{"formula": "Hf single atom + 21.8° 5/7 tilt GB (B-B bonds) in free-standing h-BN monolayer", "case": "at the site where it settles coming from above", "xc": "r²SCAN+rVV10", "Bader charge of Hf [e]": 1.26, "atomic moment of hafnium by Hirshfeld analysis [μ_B]": 0.40, "total spin moment M_tot [μ_B]": 0, "r_min(Hf–N) [Å]": 2.00, "r_min(Hf–B) [Å]": 2.18}
{"formula": "formation of [ZrBr(OH)3(H2O)2] and H2O from [Zr(OH)4(H2O)2], Br⁻ and H⁺ in aqueous solution", "xc": "r²SCAN-D4/SMD//B3LYP-D4 with 12 explicit outer waters", "remark": "not checked against measurements, and ωB97M-V/SMD's mean absolute error on binding constants is 1.8 log units", "logarithm of the equilibrium constant (log_10 K) at 25 °C": -1.0}
{"formula": "titanium nitride (TiN)", "sg": "Fm-3m, #225", "case": "kink in the [010]-oriented step on the (100) surface, unreconstructed, from the vicinal (21 -1 5) surface with kinks 10.5 Å apart and terraces 8.8 Å wide, the sort of kink that has 0.5 fewer N atoms than the crystal and its terraces would have, mean over the Ti atoms with 5 neighbours within 2.53 Å", "xc": "PBEsol", "outward relaxation perpendicular to the vicinal surface relative to the bulk-terminated position [Å]": -0.14, "average bond length change relative to bulk [%]": -1.6, "occupied d-band center relative to the Fermi level [eV]": -3.57}
{"formula": "vanadium trialuminide (Al3V)", "sg": "I4/mmm, #139", "case": "stoichiometric, D0_22 structure", "xc": "RPBE + transition-state theory with r²SCAN vibrations", "remark": "the same calculation in r2SCAN missed its lab check on diffusion in compounds; uses lower magnetic states in which it wasn't relaxed; a lower path may exist", "E_a of V net-transport diffusivity (not tracer) at 300 °C, ∥ c [eV]": 3.77, "base-10 logarithm of the net-transport diffusion coefficient of vanadium along [001], as distinct from its tracer value, in cm²/s at 100 °C": -50.5, "base-10 logarithm of the net-transport diffusion coefficient of vanadium along [001], as distinct from its tracer value, in cm²/s at 300 °C": -32.7, "base-10 logarithm of the net-transport diffusion coefficient of vanadium along [001], as distinct from its tracer value, in cm²/s at 400 °C": -27.8}
{"formula": "2H-WS2", "sg": "P63/mmc", "case": "C on S's site next to a vacancy of W, 2H polytype, at the measured lattice, charge 0, atom: S with 1 C at 1.80 Å and 2 W at 2.44 to 2.49 Å, 1.6 Å from the defect", "xc": "HSE06 ΔSCF on r²SCAN geometries", "remark": "such values missed their lab check, which had only other elements", "S 2p core-level shift relative to the perfect crystal [eV]": 1.07}
{"formula": "amorphous Si2N2O with 1.7 NH2, 3.4 OH and 3.4 NH per nm²", "case": "etch step (*O)SiF3 + HF(g) → *OH + SiF4(g) (HF breaking the last Si-O back bond; once the site has reacted with 2 HF; the site also has a dative bond to *NH2), at the Si that starts bonded to F at 1.64, F at 1.64, F at 1.67, N at 1.75 and O at 1.77 Å, whose 1.77 Å bond breaks, 1.18 nm² cell", "xc": "r²SCAN+rVV10", "remark": "not checked against measurements; one patch of a glass that a learned potential made; one site of one small amorphous model; the reference surface relaxed to a lower form; the surface is metastable, as it has a lower form", "binding energy of the reactant to the surface (negative if bound) [eV]": -0.74, "reaction energy from separated reactants to separated products at the most favorable site found [eV]": -0.41}
{"formula": "gaseous Ge(allyl)Cl3⁻", "case": "doublet, anion of: (allyl)trichlorogermane", "xc": "ωB97X-D3(BJ)", "Ge Hirshfeld charge [e]": 0.24, "Hirshfeld charge of the allyl group [e]": -0.24, "Hirshfeld q_min(Cl) [e]": -0.37, "max. Hirshfeld charge on one Cl atom [e]": -0.28, "unpaired spin population on germanium from Hirshfeld analysis": 0.47, "Hirshfeld spin population on the allyl ligand": 0.07}
{"formula": "hafnium nitride (HfN)", "sg": "Fm-3m, #225", "case": "W atom occupying a Hf lattice site", "xc": "r2SCAN", "remark": "not checked against measurements", "W impurity formation energy, referenced to bulk W and bulk Hf [eV]": 3.70}
{"formula": "wurtzite AlN", "sg": "P63mc", "case": "Sr on Al's site, charge -1", "xc": "r2SCAN", "N Bader charge (mean of 3 atoms, 2.3 Å from defect centre) [e]": -2.31, "Bader atomic charge at a single N site (distance to defect centre: 2.4 Å) [e]": -2.33, "Bader atomic charge at a single N site (distance to defect centre: 3.0 Å) [e]": -2.40, "Bader atomic charge at a single Al site (distance to defect centre: 3.1 Å) [e]": 2.39, "Al Bader charge (mean of 11 atoms, 3.2 Å from defect centre) [e]": 2.39}
{"formula": "the gas-phase oxidative addition Co(CO)3 + HI → CoHI(CO)3", "xc": "PW6B95-D3(BJ)//ωB97X-D3(BJ)", "remark": "the same calculation in ωB97M-V missed its lab check on transition metals' reaction enthalpies; the path may end in a higher isomer of the product", "enthalpy of reaction at 298 K [kJ mol⁻¹]": -95.6}
{"formula": "(101) face of alpha-cristobalite SiO2 carrying 4.9 hydroxyls per square nanometre as single silanols", "case": "surface O atom (bonded to H and Si, and to Hf of the adsorbate; 0.2 Å above the adsorbate-free surface's top heavy atom) beside intact adsorbed HfCl4, coverage = 0.61/nm2", "xc": "r²SCAN+rVV10", "bond distance R(O–H) [Å]": 0.97, "bond distance R(O–Si) [Å]": 1.66, "O–Hf bond length to the adsorbate [Å]": 2.29}
{"formula": "loss of one I atom from adsorbed SiI3CH3 to the Mo(110) surface, leaving SiI2CH3* and I*", "xc": "RPBE//rev-vdW-DF2", "remark": "it probably has a faster way to split; no saddle, as the path falls straight to the products; a reactant or product has no intact minimum; further bonds break past the saddle", "barrier along the proposed path, relative to the gas-phase reactant [eV]": -0.24}
{"formula": "amorphous InGaO_x (In/Ga = 1/1)", "case": "O atom (bonded to 3 Ga at 1.83 to 2.05 Å) (the higher in coupling of 2 such), quenched sample no. 3, free of defects", "xc": "HSE06 on r²SCAN geometries", "remark": "such values missed their lab check; a learned potential made the glass", "¹⁷O quadrupole coupling C_Q (eQV_zz/h) [MHz]": 5.09}
{"formula": "electron-attachment-induced SiH3 loss from gas-phase Al(SiH3)3 giving Al(SiH3)2⁻", "xc": "ωB97M-V//ωB97X-D3(BJ)", "remark": "not checked against measurements", "0 K thermochemical threshold energy [eV]": 0.98}
{"formula": "a shorted capacitor of tetragonal (P4mm) PbTiO3 (001) between Pt(001) electrodes", "case": "17 cation planes thick, ending in TiO2, fcc Pt strained to fit the film, abrupt single-domain model, with Hf in place of all the outermost cations at its top interface, polarized toward the top interface", "xc": "PBEsol on r²SCAN+rVV10 geometries", "remark": "not checked against measurements; a band edge may be pinned at the Fermi level", "top-contact Schottky barrier for electrons minus that of the stoichiometric contact [eV]": 1.28}
{"formula": "wurtzite AlN with 8.33% Ca and 8.33% Ti on the cation sublattice", "case": "(0001) monodomain film, in-plane biaxial strain +1%, a single quasi-random Al40Ca4Ti4N48 configuration", "xc": "PBEsol", "remark": "not checked against measurements", "piezoelectric modulus e33 [C/m²]": 2.04, "piezoelectric modulus e31 [C/m²]": -0.54, "piezoelectric modulus e15 [C/m²]": -0.27, "e31,f [C/m²]": -1.49}
{"formula": "polar orthorhombic (Pca21) Hf0.5Zr0.5O2 with Y on 6.25% of the cation sites and compensating vacancies on 1.56% of the O sites", "case": "(001)-oriented film at -1% epitaxial strain, biaxial, one Hf15Zr15Y2O63 special quasirandom structure, uniform switching in which polar layers become spacers and vice versa", "xc": "PBEsol", "remark": "not checked against measurements", "ferroelectric switching barrier [meV per formula unit]": 48.3, "end-point energy difference of the switching path (final minus initial) at fixed dopant arrangement [meV per formula unit]": 20.4, "switched charge density along c divided by two (P_s) [μC/cm²]": 51.8}
{"formula": "the Al adatom on Al/Ni-terminated D513 Ni2Al3(01-11)", "case": "ideal cut, lowest-energy termination", "xc": "r2SCAN", "remark": "not checked against measurements; this ideal face wouldn't be stable in equilibrium", "ν_0 across [100] from the Vineyard formula [THz]": 12, "magnitude of the imaginary frequency at the saddle point, across [100] [THz]": 1.6}
{"formula": "amorphous multicomponent oxide with In, Ga and Zn cations in a mole ratio of 3:1:2", "case": "Zn atom (bonded to 5 O; 3.71 Å from the defect) at an O vacancy holding two H (charge +2; as one H on metal and a hydroxyl; the missing O was bonded to 2 In, 1 Ga and 1 Zn; nearest metals In at 2.0 Å, In at 2.2 Å, Ga at 2.2 Å, Zn at 2.9 Å and Ga at 3.4 Å)", "xc": "HSE06 on r²SCAN geometries", "remark": "such values missed their lab check; a learned potential made the glass", "⁶⁷Zn quadrupolar coupling constant C_Q [MHz]": 15.2}
{"formula": "YRh3B2", "sg": "P6/mmm, #191", "case": "geometry optimized at the r²SCAN level", "xc": "HSE06", "Sharvin conductance per unit area through the (0001) plane [×10¹⁵ S/m²]": 0.982, "Sharvin conductance per unit area through the (10-10) plane [×10¹⁵ S/m²]": 0.330, "Sharvin conductance per unit area through the (11-20) plane [×10¹⁵ S/m²]": 0.335, "Sharvin conductance per unit area through the (10-11) plane [×10¹⁵ S/m²]": 0.840}
{"formula": "reactant-side complex (gas-phase protolysis, GaF3 + CH3OH → Ga(CH3O)F2 + HF)", "case": "2S+1 = 1", "xc": "ωB97X-D3(BJ)", "molar entropy at 298 K and 1 bar referenced to the isolated reactants [J/(mol K)]": -134.7, "Hirshfeld group charge Q of the atoms originating from the first reactant [e]": -0.32}
{"formula": "short-circuited W(110)/wurtzite Al0.67Sc0.33N(0001)/W(110) capacitor", "case": "thickness 6 cation layers, zigzag-chain ordering of the minority cation, bcc-W strained to the film's in-plane lattice, single domain, abrupt interfaces", "xc": "RPBE on r²SCAN+rVV10 geometries", "remark": "the same calculation in r2SCAN+rVV10 missed its lab check; the film is so thin that its interfaces distort its middle; includes any change in the interface's bonding", "switching-induced shift of the electron injection barrier (P away from minus toward the electrode) [eV]": -0.59}
{"formula": "4H-silicon carbide", "case": "Re atom occupying a Si lattice site, at the h site of Si, total magnetic moment 1 μ_B for q = 0 and 0 μ_B for q = -1", "xc": "HSE06", "remark": "such values missed their lab check", "relaxation energy in charge state 0, from the equilibrium geometry of charge state -1 [eV]": 0.24, "HR factor, q = 0, starting at the q = -1 geometry": 4.5, "effective phonon energy ħΩ in charge state 0, along the 0/-1 configuration coordinate [meV]": 40, "relaxation energy in charge state -1, from the equilibrium geometry of charge state 0 [eV]": 0.22, "HR factor, q = -1, starting at the q = 0 geometry": 4.3, "effective phonon energy ħΩ in charge state -1, along the 0/-1 configuration coordinate [meV]": 39}
{"formula": "amorphous-phase InGaZnO4", "case": "O atom (bonded to 2 Ga and 1 Zn; to 1 In, 2 Ga and 1 Zn without the defect; 2.67 Å from the defect) at an O vacancy (charge +2; the missing O was bonded to 2 Ga and 1 Zn; nearest metals Ga at 2.3 Å, Zn at 2.6 Å, Ga at 3.0 Å, Ga at 3.4 Å and Zn at 3.4 Å)", "xc": "r2SCAN", "remark": "not checked against measurements; a learned potential made the glass; without the cell's charged background, about 0.2 eV higher per unit of positive charge; with the core hole its sign may differ", "initial-state contribution to the O 1s binding energy shift from the average over O atoms in the defect-free film [eV]": -0.10, "O 1s binding energy shift without final-state effects, relative to the same atom in the absence of the defect [eV]": -0.03}
{"formula": "gas-phase reaction Al(CH3CH(CH3)O)(CH3)2 + Si(OH)(OSiH3)3 → Al(OSi(OSiH3)3)(CH3CH(CH3)O)(CH3) + CH4", "case": "second reactant: a molecular model of a lone silanol; surface modeled: silica", "xc": "PBE0-D3(BJ)//ωB97X-D3(BJ)", "remark": "not checked against measurements", "298 K activation enthalpy for the singlet channel measured from the separated-reactant asymptote [kJ mol⁻¹]": -48.1}
{"formula": "(0001) surface of β-Si3N4 bearing 6.0 NH2 and 6.0 NH per square nanometer", "case": "band of the Hf-N stretch of N bonded to two C and Hf (mixed with the torsion of CH3 bonded to N; one mode per cell) at the reacting site after the step N-H* + HfCp(NMe2)3 → N-Hf(C5H5)(NMe2)2* + HNMe2, 1.5 nm² per periodic cell", "xc": "rev-vdW-DF2", "remark": "the product may have lower forms", "average length of the stretching bonds [Å]": 2.085}
{"formula": "elementary step cyclo[CH2CH2CH2CHCH]* → cyclo[CH2CH2CHCHCH]* + H* on the Al/Co-terminated CoAl(110) surface", "xc": "r²SCAN+rVV10//rev-vdW-DF2", "remark": "not checked against measurements; the slab's lower magnetic state isn't used", "ΔE_rxn (species adsorbed separately) [eV]": -0.18}
{"formula": "hydroxylated MgO(111), with 13.1 bridging OH per nm²", "case": "C atom (bonded to 3 H and Al; one of 3 alike) of intact adsorbed AlMe3, coverage 1.09 per nm²", "xc": "HSE06 ΔSCF on r²SCAN+rVV10 geometries", "remark": "its lab check passed, but had no case like this", "C 1s core-electron binding energy (CEBE) from the adsorbate-free substrate's vacuum level on a scale anchored to one measured line [eV]": 286.37}
{"formula": "wurtzite Al0.67Sc0.33N with B on 16.7% of the cation sites", "case": "(0001) film at +1% biaxial strain, one quasi-random Al24Sc16B8N48 cell", "xc": "r²SCAN+rVV10", "remark": "not checked against measurements", "ε_11^S (static, ⊥ c)": 11.10, "static k value along c at fixed strain": 17.23}
{"formula": "N on O's site in amorphous In-Ga-Zn oxide (In:Ga:Zn = 2:1:3)", "case": "at an O site originally bonded to Zn at 1.98 Å, Zn at 2.08 Å, In at 2.17 Å, In at 2.22 Å", "xc": "HSE06", "remark": "a learned potential made the glass; not checked against measurements, and a related check on crystals missed; a single hole may be bound too weakly; one site in one model", "donor ionization energy (0/+) [eV]": 0.92, "transition level ε(-/0) measured down from the CBM [eV]": 0.71, "transition level ε(0/+) measured from the VBM [eV]": 1.32, "acceptor ionization energy (-/0) [eV]": 1.53}
{"formula": "hydroxyl-terminated α-Al2O3(0001) (15.3 μ-OH/nm²)", "case": "band of the antisymmetric C-H stretch of CH3 bonded to N (the lower in wavenumber of 2 such; 2 modes per cell) at the reacting site after the step O-H* + SiMe2(NMe2)2 → O-SiMe2(NMe2)* + HNMe2, 1.4 nm² per periodic cell", "xc": "PBEsol", "remark": "such values missed their lab check in r2SCAN+rVV10; the product may have lower forms", "intensity-weighted band centre (harmonic) [1/cm]": 2931}
{"formula": "single Cr atom on free-standing graphene with a six-atom vacancy (one ring removed) whose 6 edge atoms are each terminated by one F", "case": "transition state for permeation through the layer", "xc": "r²SCAN+rVV10", "out-of-plane distance from the center plane of the sheet [Å]": 1.44, "Bader charge of Cr [e]": 1.04, "atomic moment of chromium by Hirshfeld analysis [μ_B]": 3.96, "total spin moment M_tot [μ_B]": 4, "r_min(Cr–C) [Å]": 1.96, "r_min(Cr–F) [Å]": 2.13}